{"compound": "Y3SiC", "space_group": "Pm-3m", "method": "DFT-LDA", "formation energy per atom [eV per atom]": -0.57}
{"compound": "HfP2", "space_group": "P4/nmm", "method": "OFR2", "average volume per atom [Å3/atom]": 16.2}
{"compound": "Ag2In2Se3S", "space_group": "Pm", "system": "+2% uniaxial strain along [010], other dimensions held", "method": "DFT (PBEsol)", "DOS within ~0.2 eV of E_F [states/eV per atom]": 0.056, "ΔE vs. the undeformed cell [meV per atom]": 2.610, "axial stress under uniaxial loading (tensile positive) [GPa]": 1.571}
{"compound": "Al4BP5", "space_group": "R3m", "method": "r2SCAN meta-GGA", "frequency of the lowest Γ-point optical mode (negative values denote imaginary frequencies) [1/cm]": 78.19}
{"compound": "D022 NbAl3", "system": "-1.5% uniaxial strain along [100]", "method": "PET-OMat-S (machine-learned potential)", "frequency of the lowest Γ-point optical mode (negative values denote imaginary frequencies) [1/cm]": 173.6}
{"compound": "Mg-Zr-In compound Mg2ZrIn", "space_group": "P4/mmm", "method": "r2SCAN meta-GGA", "formation energy per atom [eV per atom]": -0.07}
{"compound": "Al6P2AsSb3", "space_group": "P3m1", "system": "+1.5% biaxial strain in the (11-20) plane", "method": "r2SCAN meta-GGA", "remark": "without LO-TO splitting", "top zone-centre optical mode [1/cm]": 426}
{"compound": "tin molybdenum sulfide (SnMoS4)", "space_group": "Cm", "method": "PBEsol+DMFT", "largest persistent d-electron local moment in the paramagnet [μ_B]": 0.143, "max. d-shell μ_inst [μ_B]": 1.776, "mass enhancement m*/m": 1.103}
{"compound": "indium cadmium fluoride (InCdF3)", "space_group": "Pm-3m", "method": "GW (G0W0@r2SCAN)", "theoretical energy band gap [eV]": 5.51}
{"compound": "cadmium mercury sulfide (CdHg3S4)", "space_group": "R3m", "system": "at 0.5 GPa", "method": "HSE06 hybrid DFT", "theoretical minimum direct band gap [eV]": 0.710}
{"compound": "BaSr2In3Sn3H3", "space_group": "R3", "method": "DFT (PBEsol)", "average volume per atom [Å3/atom]": 24.3}
{"compound": "Ba2La2O2Se3", "space_group": "C2/m", "method": "r2SCAN meta-GGA", "average volume per atom [Å3/atom]": 28.0}